Simulation summary

At the r2SCAN+rVV10 level, an orthorhombic Nb2B3(010)/monoclinic GdNbO4(010) junction shows a shortest interatomic distance across the interface of 2.09 Å and a dipole-induced potential shift at the interface of 0.26 eV.

According to r2SCAN+rVV10, a cubic Si(111)/SiO2(101) [P4_12_12] junction has a shortest interatomic distance across the interface of 1.65 Å and a dipole-induced potential shift at the interface of -2.19 eV.

According to r2SCAN+rVV10, a cubic CoSi(110)/t-HfO2(100) junction has a shortest interatomic distance across the interface of 1.64 Å and a dipole-induced potential shift at the interface of 2.27 eV.

At the r2SCAN+rVV10 level, a monoclinic NbSe3(001)/rhombohedral BaTiO3(11-20) junction shows a shortest interatomic distance across the interface of 2.13 Å and a dipole-induced potential shift at the interface of 0.66 eV.

At the r2SCAN+rVV10 level, an orthorhombic TiSi(001)/tetragonal CdGeAs2(110) junction shows a shortest interatomic distance across the interface of 2.33 Å and a dipole-induced potential shift at the interface of -0.44 eV.

At the r2SCAN+rVV10 level, an α-Al(110)/antiferroelectric PbZrO3(001) junction shows a shortest interatomic distance across the interface of 1.86 Å and a dipole-induced potential shift at the interface of 1.87 eV.

At the r2SCAN+rVV10 level, a face-centered cubic Ag(100)/tetragonal GeO2(100) junction shows a shortest interatomic distance across the interface of 2.35 Å and a dipole-induced potential shift at the interface of -1.17 eV.

According to r2SCAN+rVV10, a tetragonal Co2B(110)/monoclinic LuTaO4(11-1) junction has a shortest interatomic distance across the interface of 1.92 Å and a dipole-induced potential shift at the interface of 0.19 eV.

According to r2SCAN+rVV10, a face-centered cubic Pt(110)/tetragonal ZnCN2(110) junction has a shortest interatomic distance across the interface of 2.09 Å and a dipole-induced potential shift at the interface of 0.15 eV.

According to r2SCAN+rVV10, a tetragonal YSi2(001)/SiC(100) [F-43m] junction has a shortest interatomic distance across the interface of 1.87 Å.

At the r2SCAN+rVV10 level, an anti-K2NiF4-type Ca4Bi2O(001)/cubic Si(111) junction shows a shortest interatomic distance across the interface of 2.83 Å.

According to r2SCAN+rVV10, P-3m1 HfTe2(0001) on I41/amd TbVO4(110) has a shortest interatomic distance across the interface of 3.02 Å and a dipole-induced potential shift at the interface of -0.09 eV.

At the r2SCAN+rVV10 level, a CsCl-type TbMg(100)/monoclinic La2Si2O7(011) junction shows a shortest interatomic distance across the interface of 2.27 Å and a dipole-induced potential shift at the interface of 2.98 eV.

According to r2SCAN+rVV10, an orthorhombic Mo2C(101)/monoclinic Y2SiO5(10-1) junction has a shortest interatomic distance across the interface of 2.03 Å and a dipole-induced potential shift at the interface of 0.62 eV.

According to r2SCAN+rVV10, an orthorhombic Fe3C(010)/rhombohedral Fe2O3(0001) junction has a shortest interatomic distance across the interface of 1.93 Å and a dipole-induced potential shift at the interface of 0.61 eV.

At the r2SCAN+rVV10 level, a hexagonal MnSb(10-11)/cubic AlSb(110) junction shows a shortest interatomic distance across the interface of 2.56 Å and a dipole-induced potential shift at the interface of -1.10 eV.

At the r2SCAN+rVV10 level, a cubic HfN(100)/Nowotny–Juza LiZnN(100) junction shows a shortest interatomic distance across the interface of 2.00 Å and a dipole-induced potential shift at the interface of -0.49 eV.

At the r2SCAN+rVV10 level, a hexagonal Ti2AlC(0001)/cubic YNiBi(110) junction shows a shortest interatomic distance across the interface of 2.51 Å and a dipole-induced potential shift at the interface of 1.33 eV.

At the r2SCAN+rVV10 level, a rhombohedral Ni3S2(10-11)/tetragonal Pb2ZrTiO6(110) [perovskite (100)] junction shows a shortest interatomic distance across the interface of 2.01 Å and a dipole-induced potential shift at the interface of 0.94 eV.

According to r2SCAN+rVV10, a hexagonal Hf(0001)/cubic CaF2(111) junction has a shortest interatomic distance across the interface of 2.29 Å and a dipole-induced potential shift at the interface of 2.26 eV.

According to r2SCAN+rVV10, R32 Ni3S2(21-31) on R-3m RbDyS2(10-14) has a shortest interatomic distance across the interface of 2.39 Å and a dipole-induced potential shift at the interface of 1.22 eV.

At the r2SCAN+rVV10 level, Pm-3m BaMoO3(100) on I4/mmm Ba2SnO4(001) shows a shortest interatomic distance across the interface of 2.06 Å and a dipole-induced potential shift at the interface of 2.23 eV.

At the r2SCAN+rVV10 level, Pm-3m LuMg(111) on R3m ZrCl2(0001) shows a shortest interatomic distance across the interface of 2.67 Å and a dipole-induced potential shift at the interface of -0.49 eV.

At the r2SCAN+rVV10 level, a β-Ta2N(0001)/β-Zr2N2S(0001) junction shows a shortest interatomic distance across the interface of 2.04 Å and a dipole-induced potential shift at the interface of 0.75 eV.